crystal; symmetry; case; theory; lattice constant a [Å]; mean distance from the doped site to its nearest neighbour [Å]; change in volume per atom [%]
pyrite-type GeN2; Pa-3; S substituting for N, 1 in 16; DFT (r2SCAN); 4.807; 1.634; 8.153